Simulation summary

Compound, Space group, System, Theory, Remark, Work function [eV]
PtPdSi2, P2_1/m, "(001) slab, 18.2 Å thick film", PBE, -, 4.68
1T-palladium ditelluride, -, "(10-10) slab, 14.2 Å thick film", PBE, -, 4.79
TiVWN3, Amm2, "(010) slab, 5.7 Å thick film", PBE, -, 4.13
AuCu3-type lanthanum tristannide, -, "(111) slab, 8.2 Å thick film", PW91, -, 3.83
carbon, -, freestanding sheet, HSE06, doubtful, 4.27
YInN2, P4/mmm, "(110) slab, 9.5 Å thick film", PBEsol, -, 3.71
ordered Sc0.8In0.2N, C2/m, "(100) slab, 18.4 Å thick film", PBEsol, -, 3.40
rock-salt tin antimonide, -, "(110) slab, 4.3 Å thick film", PBE, -, 4.75
In2SbBi, P2_1/m, "(010) slab, 4.8 Å thick film", LDA, -, 4.42
B4N3P, Cm, "(010) slab, 4.1 Å thick film", PBEsol, doubtful, 5.71
HfTi2, C2/m, "(100) surface, 21.2 Å film", PBE, -, 3.42
HfTiN, Cmmm, "(010) slab, 11.2 Å thick film", rev-vdW-DF2, -, 3.67